Calculated properties

hexagonal Sn3Zr2Y3 (space group P63/mcm, No. 193), (0001) slab by PET-MAD, on structures that it relaxed and DFT didn't (remark: on (0001), C next to Zr, H to Y and Zr) -> MLIP energy of adjacent coadsorbed CH4 fragments (MLIP-relaxed structures) -0.77 eV
triclinic La13Cs11N2Se3S20 (space group P1, No. 1), neutral La vacancy (V_La), La-rich growth conditions by r²SCAN -> defect formation energy 4.15 eV
MgIn14TcO24 (space group P-1) by HSEsol -> mean atomic volume 12.5 Å³/atom
rhombohedral CrAg3F6 (space group R-3c, No. 167) by r²SCAN -> ρ_calc 5.61 g/cc, formation energy ΔEcp relative to the most competing phases 31 meV/atom, crystal binding energy relative to isolated atoms 3.68 eV atom⁻¹
rhombohedral VTi3C4 (space group R-3m, No. 166) by r²SCAN -> bulk elastic modulus 278 GPa
orthorhombic Al2Hf (space group Cmmm, No. 65) by r²SCAN -> mean atomic volume 17.4 Å³/atom
monoclinic Cu2GeTe3 (space group Cc, No. 9), (100) slab by r2SCAN+rVV10 -> surface formation energy 0.48 J/m2
orthorhombic Cr2NiO4 (space group Imma, No. 74) by r2SCAN+U -> η_OER 0.91 V, ΔG_O* − ΔG_OH* 0.95 eV, free energy of adsorption ΔG_ads of OH 0.58 eV
hexagonal MoWTaTlSe6 (space group P-6, No. 174) by r2SCAN+rVV10 -> mean atomic volume 24.8 Å³/atom
NaLi10Ca4NbSi4S20 (space group I222), (100) surface by HSE06, as a correction to r2SCAN+rVV10 -> HSE06 ionisation potential (IP) for the lowest-energy facet 7.05 eV, EA (HSE06) 4.49 eV
rhombohedral ScCoLuSbI2 (space group R3m, No. 160) by r2SCAN+rVV10 -> magnetization M 0.00 Bohr magnetons per atom
trigonal Zr2NTe2 (space group P-3m1, No. 164), (0001) slab by r²SCAN -> surface formation energy 0.05 J/m2